With r²SCAN, we obtain for a Ga atom (neighbours O at 1.82, 1.85, 1.89 and 1.90 Å; nearest metal In at 3.02 Å; 4.72 Å from the defect) at an O vacancy (charge +1; the missing O was bonded to 2 In and 1 Zn; nearest metals In at 2.1 Å, Zn at 2.5 Å, In at 2.5 Å, Ga at 3.1 Å and Ga at 3.6 Å) in low-density amorphous InGaZnO₄ (4.75 g/cm³) (remark: a learned potential made the glass; this form is never the stable one in HSE06) an atomic s spin population ρs in the PAW sphere of 0.003 electrons, a p-projected spin density integrated over the atomic PAW sphere of 0.002 electrons and a local d spin magnetization in the PAW sphere of 0.001 electrons.
Calculations on a Zn atom (neighbours O at 1.93, 1.99, 2.06, 2.11 and 2.14 Å; nearest metal Ga at 2.81 Å; 4.71 Å from the defect) at an O vacancy (charge +1; the missing O was bonded to 2 Ga and 1 Zn; nearest metals Ga at 1.6 Å, Zn at 1.9 Å, Ga at 2.5 Å, Ga at 3.0 Å and In at 3.5 Å) in amorphous In-Ga-Zn-O (In:Ga:Zn = 1:3:2) with LAK on r2SCAN geometries (remark: a learned potential made the glass; it may ionize in a larger cell; this form is never the stable one in HSE06) yield an atomic s spin population ρs in the PAW sphere of 0.005 electrons, a p-projected spin density integrated over the atomic PAW sphere of 0.003 electrons and a local d spin magnetization in the PAW sphere of 0.001 electrons.
Calculations on an O atom (neighbours Ga at 1.92 Å (which has 5 O), Ga at 1.95 Å (3 O), In at 2.19 Å (5 O); 2.67 Å from the defect) at an O vacancy (charge +1; the missing O was bonded to 3 Ga; nearest metals Ga at 1.8 Å, Ga at 2.4 Å, Ga at 2.8 Å, Ga at 2.9 Å and Ga at 3.1 Å) in amorphous In-Ga-Zn-O (In:Ga:Zn = 1:4:1) with HSE06 on r2SCAN geometries (remark: a learned potential made the glass; this form is never the stable one in HSE06) yield an atomic s spin population ρs in the PAW sphere of 0.007 electrons and a p-projected spin density integrated over the atomic PAW sphere of 0.051 electrons.
Calculations on a Zn atom (neighbours O at 1.87, 1.87, 1.99 and 2.38 Å; nearest metal Zn at 2.75 Å; 4.68 Å from the defect) at an O vacancy (charge +1; the missing O was bonded to 1 Ga and 2 Zn; nearest metals Ga at 1.9 Å, Zn at 2.2 Å, Zn at 2.3 Å, Zn at 3.3 Å and Zn at 3.4 Å) in a-GaZnO (Ga:Zn = 1:2) with LAK on r2SCAN geometries (remark: a learned potential made the glass; this form is never the stable one in HSE06) yield an atomic s spin population ρs in the PAW sphere of 0.006 electrons, a p-projected spin density integrated over the atomic PAW sphere of 0.004 electrons and a local d spin magnetization in the PAW sphere of 0.001 electrons.
With HSE06 on r2SCAN geometries, we obtain for an In atom (neighbours O at 2.09, 2.18, 2.22, 2.22, 2.22 and 2.41 Å; nearest metal Ga at 3.26 Å; 6.27 Å from the defect) at an O vacancy holding one H (charge 0; as H on metal; the missing O was bonded to 1 In, 1 Ga and 1 Zn; nearest metals Zn at 1.9 Å, Ga at 1.9 Å, In at 2.2 Å, Ga at 3.3 Å and Ga at 3.8 Å) in amorphous In-Ga-Zn-O (In:Ga:Zn = 3:2:1) (remark: a learned potential made the glass; this form is never the stable one in HSE06) an atomic s spin population ρs in the PAW sphere of 0.004 electrons, a p-projected spin density integrated over the atomic PAW sphere of 0.002 electrons and a local d spin magnetization in the PAW sphere of 0.001 electrons.
With LAK on r2SCAN geometries, we obtain for a Zn atom (neighbours O at 1.86, 1.96 and 2.02 Å; nearest metal Zn at 2.99 Å; 2.1 Å from the defect) at an O vacancy (charge +1; the missing O was bonded to 1 Ga and 3 Zn; nearest metals Zn at 1.9 Å, Zn at 1.9 Å, Ga at 2.0 Å, Zn at 2.1 Å and Zn at 3.7 Å) in a-GaZnO (Ga:Zn = 1:1) (remark: a learned potential made the glass; this form is never the stable one in HSE06) an atomic s spin population ρs in the PAW sphere of 0.007 electrons, a p-projected spin density integrated over the atomic PAW sphere of 0.015 electrons and a local d spin magnetization in the PAW sphere of 0.012 electrons.
Calculations on a Zn atom (neighbours O at 1.90, 1.92, 1.93 and 1.94 Å; nearest metal Zn at 2.89 Å; 4.36 Å from the defect) at an O vacancy holding two H (charge +1; as two H on metals; the missing O was bonded to 4 Zn; nearest metals Zn at 1.8 Å, Zn at 2.1 Å, Zn at 2.5 Å, Zn at 2.8 Å and Ga at 3.4 Å) in amorphous In-Ga-Zn-O (In:Ga:Zn = 1:3:6) with r²SCAN (remark: a learned potential made the glass; the structure isn't a minimum in HSE06; this form is never the stable one in HSE06) yield an atomic s spin population ρs in the PAW sphere of -0.011 electrons, a p-projected spin density integrated over the atomic PAW sphere of 0.008 electrons and a local d spin magnetization in the PAW sphere of 0.092 electrons.
Calculations on a Zn atom (neighbours O at 1.94, 1.97, 2.03 and 2.24 Å; nearest metal Zn at 2.75 Å; 2.28 Å from the defect) at an O vacancy (charge +1; the missing O was bonded to 2 In and 2 Zn; nearest metals In at 1.8 Å, Zn at 2.3 Å, In at 2.6 Å, Zn at 3.2 Å and Zn at 3.3 Å) in a-InZnO (In:Zn = 1:3) with r²SCAN (remark: a learned potential made the glass; it may ionize in a larger cell; this form is never the stable one in HSE06) yield an atomic s spin population ρs in the PAW sphere of 0.004 electrons, a p-projected spin density integrated over the atomic PAW sphere of 0.004 electrons and a local d spin magnetization in the PAW sphere of 0.005 electrons.